{"compound": "LaYAgZn", "space_group": "P4mm", "system": "(110) surface, 7.7 Å film", "method": "DFT (PBEsol)", "remark": "doubtful", "electronic density of states near the Fermi level (within about 0.2 eV) [states/eV per atom]": 0.995}
{"compound": "PtAg3Zn4", "space_group": "No. 123", "method": "DFT (PBEsol)", "electronic density of states near the Fermi level (within about 0.2 eV) [states/eV per atom]": 0.270}
{"compound": "BaCaSb", "space_group": "P4/nmm", "system": "(001) surface, 17.6 Å film", "method": "vdW-DF2", "electronic density of states near the Fermi level (within about 0.2 eV) [states/eV per atom]": 1.710}
{"compound": "AuInSn (1 1 0) surface", "space_group": "No. 216", "system": "4.7 Å thick layer", "method": "SCAN+rVV10", "remark": "doubtful", "electronic density of states near the Fermi level (within about 0.2 eV) [states/eV per atom]": 0.560}
{"compound": "MoMn2Ga", "space_group": "No. 123", "method": "DFT (r2SCAN)", "remark": "doubtful", "electronic density of states near the Fermi level (within about 0.2 eV) [states/eV per atom]": 0.568, "mean Fermi velocity ⟨v_F⟩ [10⁵ m/s]": 3.325, "spin polarization around the Fermi energy [%]": 43.04, "maximum spin magnetic moment on a single atom [Bohr magnetons]": 3.435}
{"compound": "LaAg2Al2 (1 0 0) surface", "space_group": "No. 139", "system": "6.7 Å thick layer", "method": "HSE12s", "electronic density of states near the Fermi level (within about 0.2 eV) [states/eV per atom]": 0.623}
{"compound": "Ti2TaGe6 (0 0 1) surface", "space_group": "No. 21", "system": "20.2 Å thick layer", "method": "DFT (r2SCAN)", "electronic density of states near the Fermi level (within about 0.2 eV) [states/eV per atom]": 0.501}
{"compound": "HfZrMo", "system": "(100) slab, ≈8-Å-thick layer", "method": "DFT (PBEsol)", "electronic density of states near the Fermi level (within about 0.2 eV) [states/eV per atom]": 1.360}
{"compound": "BaAu3Si (1 0 0) surface", "space_group": "No. 107", "system": "9.3 Å thick layer", "method": "hybrid DFT (HSE06)", "electronic density of states near the Fermi level (within about 0.2 eV) [states/eV per atom]": 0.410}
{"compound": "HfN", "space_group": "No. 194", "method": "DFT (PBEsol)", "electronic density of states near the Fermi level (within about 0.2 eV) [states/eV per atom]": 0.256}
{"compound": "Co3AgCu2", "space_group": "P3m1", "method": "DFT (PBEsol)", "electronic density of states near the Fermi level (within about 0.2 eV) [states/eV per atom]": 0.728, "spin polarization around the Fermi energy [%]": -55.89, "G_VRH [GPa]": 74.74, "VRH-averaged elastic modulus E [GPa]": 197.0, "C11 [GPa]": 318.9, "C12 [GPa]": 137.9}
{"compound": "Ti4Ru5Si", "space_group": "No. 123", "method": "SCAN+rVV10", "electronic density of states near the Fermi level (within about 0.2 eV) [states/eV per atom]": 0.155}
{"compound": "Ni2AgSi", "system": "(110) slab, film thickness ~8 Å, plane indexed on the ordered lattice, Au replacing the outermost Ag atoms", "method": "DFT (r2SCAN)", "electronic density of states near the Fermi level (within about 0.2 eV) [states/eV per atom]": 0.464}
{"compound": "SrMgGe3", "space_group": "No. 63", "method": "hybrid DFT (HSE06)", "electronic density of states near the Fermi level (within about 0.2 eV) [states/eV per atom]": 0.272}
{"compound": "Ba2YS3 (0 1 0) surface", "space_group": "No. 12", "system": "12.6 Å thick layer", "method": "DFT (r2SCAN)", "electronic density of states near the Fermi level (within about 0.2 eV) [states/eV per atom]": 0.415}
{"compound": "ScZnIn", "space_group": "P63mc", "system": "(11-20) surface, 8.9 Å film", "method": "HISS", "electronic density of states near the Fermi level (within about 0.2 eV) [states/eV per atom]": 0.397}
{"compound": "TiSi", "space_group": "Cmmm", "system": "(100) surface, 9.0 Å film", "method": "hybrid DFT (HSE06)", "electronic density of states near the Fermi level (within about 0.2 eV) [states/eV per atom]": 0.513}
{"compound": "AuF2", "space_group": "No. 64", "method": "PBEsol+D3", "electronic density of states near the Fermi level (within about 0.2 eV) [states/eV per atom]": 0.477}
{"compound": "TiMoAl2 (0 1 0) surface", "space_group": "No. 44", "system": "6.3 Å thick layer", "method": "DFT (PBEsol)", "remark": "doubtful: the average over energy may be far from the value at the Fermi level itself, and can even change the other way", "electronic density of states near the Fermi level (within about 0.2 eV) [states/eV per atom]": 0.749}
{"compound": "Nb4VIr5 (1 1 0) surface", "space_group": "No. 123", "system": "4.0 Å thick layer", "method": "rev-vdW-DF2", "remark": "doubtful", "electronic density of states near the Fermi level (within about 0.2 eV) [states/eV per atom]": 1.174}
{"compound": "La2ZnIn (1 1 0) surface", "space_group": "No. 123", "system": "5.3 Å thick layer", "method": "vdW-DF2", "remark": "doubtful: the cells may differ in a second way, such as a distortion that only some of them made, so their differences needn't come from the stated change", "electronic density of states near the Fermi level (within about 0.2 eV) [states/eV per atom]": 1.302}
{"compound": "La3Ni2Ge2 (1 0 0) surface", "space_group": "No. 71", "system": "10.6 Å thick layer", "method": "DFT-LDA", "electronic density of states near the Fermi level (within about 0.2 eV) [states/eV per atom]": 0.818}
{"compound": "MgIrGe (1 0 0) surface", "space_group": "No. 129", "system": "6.1 Å thick layer", "method": "DFT (r2SCAN)", "electronic density of states near the Fermi level (within about 0.2 eV) [states/eV per atom]": 0.491}
{"compound": "Sr2Ag2Ga", "space_group": "C2/c", "system": "(100) surface, 5.0 Å film", "method": "hybrid DFT (HSE06)", "electronic density of states near the Fermi level (within about 0.2 eV) [states/eV per atom]": 0.619}